With r2SCAN meta-GGA, we obtain for sulvanite-type Cu3VTe4 (space group P-43m) (temperature: 600, carriers: electrons, doping: 19) an AMSET electron mobility along the second-best axis at 600 K of 10 cm²/Vs, a polar optical phonon (POP) fraction of intrinsic electron scattering at 600 K of 85 %, an intrinsic electron–polar-phonon scattering rate at 600 K of 53.2 per ps, an electron mobility at n = 10¹⁹ cm⁻³ and 600 K (AMSET) of 7 cm²/Vs, an AMSET n-type conductivity at 600 K for n = 10¹⁹ cm⁻³ of 11 S/cm and a maximum n-type power factor along the best axis at 600 K (AMSET) of 37.5 μW/(cm K²).
Calculations on PbLu2Te4 (space group P2/m) (temperature: 600, carriers: electrons, doping: 19) with r2SCAN meta-GGA yield an AMSET electron mobility along the second-best axis at 600 K of 18 cm²/Vs, a polar optical phonon (POP) fraction of intrinsic electron scattering at 600 K of 97 %, an intrinsic electron–polar-phonon scattering rate at 600 K of 221.3 per ps, an electron mobility at n = 10¹⁹ cm⁻³ and 600 K (AMSET) of 18 cm²/Vs, an AMSET n-type conductivity at 600 K for n = 10¹⁹ cm⁻³ of 29 S/cm and a maximum n-type power factor along the best axis at 600 K (AMSET) of 18.0 μW/(cm K²).
Calculations on pyrite-type CdSe2 (space group Pa-3) (temperature: 600, carriers: electrons, doping: 19) with r2SCAN meta-GGA yield an AMSET electron mobility along the second-best axis at 600 K of 11 cm²/Vs, a polar optical phonon (POP) fraction of intrinsic electron scattering at 600 K of 94 %, an intrinsic electron–polar-phonon scattering rate at 600 K of 200.5 per ps, an electron mobility at n = 10¹⁹ cm⁻³ and 600 K (AMSET) of 10 cm²/Vs, an AMSET n-type conductivity at 600 K for n = 10¹⁹ cm⁻³ of 16 S/cm and a maximum n-type power factor along the best axis at 600 K (AMSET) of 15.6 μW/(cm K²).
With r2SCAN meta-GGA, we obtain for AuGaTeS (space group Cc) (temperature: 600, carriers: electrons, doping: 19) an AMSET electron mobility along the second-best axis at 600 K of 56 cm²/Vs, a polar optical phonon (POP) fraction of intrinsic electron scattering at 600 K of 92 %, an intrinsic electron–polar-phonon scattering rate at 600 K of 65.4 per ps, an electron mobility at n = 10¹⁹ cm⁻³ and 600 K (AMSET) of 40 cm²/Vs, an AMSET n-type conductivity at 600 K for n = 10¹⁹ cm⁻³ of 64 S/cm and a maximum n-type power factor along the best axis at 600 K (AMSET) of 29.5 μW/(cm K²).
Calculations on MgSb2 (space group #98) (temperature: 600, carriers: electrons, doping: 19) with r2SCAN meta-GGA yield an AMSET electron mobility along the second-best axis at 600 K of 129 cm²/Vs, a polar optical phonon (POP) fraction of intrinsic electron scattering at 600 K of 83 %, an intrinsic electron–polar-phonon scattering rate at 600 K of 47.9 per ps, an electron mobility at n = 10¹⁹ cm⁻³ and 600 K (AMSET) of 89 cm²/Vs, an AMSET n-type conductivity at 600 K for n = 10¹⁹ cm⁻³ of 142 S/cm and a maximum n-type power factor along the best axis at 600 K (AMSET) of 51.5 μW/(cm K²).
With r2SCAN meta-GGA, we obtain for Al2SeTe2 (space group #9) (temperature: 600, carriers: electrons, doping: 19) an AMSET electron mobility along the second-best axis at 600 K of 12 cm²/Vs, a polar optical phonon (POP) fraction of intrinsic electron scattering at 600 K of 88 %, an intrinsic electron–polar-phonon scattering rate at 600 K of 158.3 per ps, an electron mobility at n = 10¹⁹ cm⁻³ and 600 K (AMSET) of 12 cm²/Vs, an AMSET n-type conductivity at 600 K for n = 10¹⁹ cm⁻³ of 20 S/cm and a maximum n-type power factor along the best axis at 600 K (AMSET) of 39.8 μW/(cm K²).
With r2SCAN meta-GGA, we obtain for LaO6RhTe (space group #163) (temperature: 600, carriers: electrons, doping: 19) an AMSET electron mobility along the second-best axis at 600 K of 1 cm²/Vs, a polar optical phonon (POP) fraction of intrinsic electron scattering at 600 K of 88 %, an intrinsic electron–polar-phonon scattering rate at 600 K of 655.0 per ps, an electron mobility at n = 10¹⁹ cm⁻³ and 600 K (AMSET) of 0.0 cm²/Vs, an AMSET n-type conductivity at 600 K for n = 10¹⁹ cm⁻³ of 1 S/cm and a maximum n-type power factor along the best axis at 600 K (AMSET) of 2.5 μW/(cm K²).